DFT results

Fe6O11H4 (space group C2, No. 5) was studied in r2SCAN+U+rVV10, where its volumetric mass density equals 4.59 g cm⁻³ and its formation energy with respect to competing phases equals 43 meV per atom.

Ba8W8C15 (space group P1) was studied in r2SCAN+rVV10, where its volumetric mass density equals 7.32 g cm⁻³, its cohesive energy per atom equals 6.45 eV/atom and its electronic DOS g(E_F) equals 0.247 per eV per atom.

Cu2PtSi (space group Pnma, No. 62) was studied in r2SCAN, where its volumetric mass density equals 11.11 g cm⁻³, its formation energy with respect to competing phases equals 156 meV per atom, its cohesive energy per atom equals 4.72 eV/atom and its electronic DOS g(E_F) equals 0.33 per eV per atom.

In2RuMoSe6 (space group P21/c, No. 14) was studied in r2SCAN+rVV10, where its volumetric mass density equals 6.42 g cm⁻³, its formation energy with respect to competing phases equals 68 meV per atom and its cohesive energy per atom equals 4.00 eV/atom.